DFT results

When the (010) surface plane of manganese gallium oxide MnGa$_{2}$O$_{4}$ (C2/m, no. 12) (6.0 Å thick film) is calculated with HSE06 (remark: not the ground state), the surface energy σ is 0.9 J/m^2. When the (001) surface plane of BaAs$_{2}$P (C2/m, no. 12) (13.5 Å thick film) is calculated with PBEsol, the surface energy σ is 0.7 J/m^2. When the (100) surface plane of Co-Ni compound Co$_{3}$Ni (Pmmn, no. 59) (7.9 Å thick film) is calculated with mBEEF (remark: doubtful: it includes the strain energy of another functional's geometry), the surface energy σ is 2.0 J/m^2. When the (100) surface plane of tungsten boride W$_{2}$B$_{3}$ (Imm2, no. 44) (12.1 Å thick film) is calculated with PBEsol, the surface energy σ is 3.7 J/m^2.